DFT results

Formula & Symmetry & Method & Absorption cross section per particle volume (C$_{abs}$/V) for a small sphere immersed in water, 400 to 700 nm [μm²/μm³] & Absorption cross section per particle volume (C$_{abs}$/V) for a small sphere immersed in water, 700 to 1350 nm [μm²/μm³] \\
\hline
AgPdTi & #129 & r2SCAN meta-GGA & 18 & 4.3 \\
Pt$_6$PdNb & #69 & r2SCAN meta-GGA & 10 & 2.6 \\
ZnCo$_2$Nb & #123 & r2SCAN meta-GGA & 11 & 4.4 \\
hcp Ir & P63/mmc & r2SCAN meta-GGA & 8.0 & 2.6 \\
Sn$_4$SeS$_5$ & #12 & r2SCAN+rVV10 & 13 & 11 \\
PtSc$_3$Ge$_3$ & #12 & r2SCAN meta-GGA & 13 & 6.7 \\
Co2IrSi & F-43m & r2SCAN meta-GGA & 12 & 7.7 \\
RhPdZnGa & P4mm & r2SCAN meta-GGA & 22 & 7.1 \\
PdSr$_2$ & #62 & r2SCAN meta-GGA & 34 & 6.0 \\
Rh6In2C & Fm-3m & r2SCAN meta-GGA & 16 & 4.0 \\
Mn$_5$Si & #65 & r2SCAN meta-GGA & 14 & 5.3 \\
Rh$_2$TaTe$_6$ & #12 & r2SCAN+rVV10 & 16 & 6.0 \\
IrYSi$_2$ & #71 & r2SCAN meta-GGA & 14 & 7.2 \\
Ga$_2$Ag$_5$Mg$_4$ & #12 & r2SCAN meta-GGA & 11 & 3.3 \\
Ti2Fe3Zn & P63/mmc & r2SCAN meta-GGA & 13 & 4.2 \\
CuRhY & #187 & r2SCAN meta-GGA & 13 & 5.5 \\